At the r²SCAN level, tetragonal RbNa(SH)₂ in No. 87 shows a Bader volume averaged over Rb sites of 28.4 Å3, a Bader volume averaged over Na sites of 10.4 Å3, a Bader volume averaged over H sites of 7.1 Å3 and a Bader volume averaged over S sites of 37.0 Å3.
At the r²SCAN level, monoclinic SrOsO₃ in No. 12 shows a Bader volume averaged over Sr sites of 16.9 Å3, a Bader volume averaged over Os sites of 14.5 Å3 and a Bader volume averaged over O sites of 15.0 Å3.
According to r²SCAN, orthorhombic Hf₃GeAs₂ in No. 71 has a Bader volume averaged over Hf sites of 14.3 Å3, a Bader volume averaged over Ge sites of 24.9 Å3 and a Bader volume averaged over As sites of 25.3 Å3.
According to r²SCAN, cubic Ag₇Sb in No. 225 has a Bader volume averaged over Ag sites of 17.8 Å3 and a Bader volume averaged over Sb sites of 21.6 Å3.
At the r²SCAN level, hexagonal BaAgSn in No. 194 shows a Bader volume averaged over Ba sites of 30.2 Å3, a Bader volume averaged over Ag sites of 29.8 Å3 and a Bader volume averaged over Sn sites of 38.6 Å3.
At the r²SCAN level, Cu5Zn4 in I4/mmm shows a Bader volume averaged over Cu sites of 12.4 Å3 and a Bader volume averaged over Zn sites of 12.2 Å3.
According to r²SCAN, monoclinic ZnSeO₃ (zinc selenite) in No. 14 has a Bader volume averaged over Zn sites of 10.2 Å3, a Bader volume averaged over Se sites of 16.2 Å3 and a Bader volume averaged over O sites of 14.9 Å3.
At the r²SCAN level, orthorhombic BaMnN₂ in No. 64 shows a Bader volume averaged over Ba sites of 24.4 Å3, a Bader volume averaged over Mn sites of 8.9 Å3 and a Bader volume averaged over N sites of 15.5 Å3.